Computed values

Compound & System & Method & Remark & max. Xe depth relative to the highest host atom (positive below, negative above) [Å] & Distance of closest approach between the projectile and any F atom [Å] & Distance of closest approach between the projectile and any Si atom [Å] \\
\hline
initially bare Si(100), with buckled dimers (p(2×2)), after adding 13.5 F per nm² & one impact of a neutral 25 eV Xe atom, incident along the normal, on a line that passes 0.72 Å from F 1.0 Å above the top and 1.81 Å from Si 0.2 Å below the top, slab at 0 K & r²SCAN molecular dynamics & one trajectory, not a mean & 1.92 & 1.94 & 2.35 \\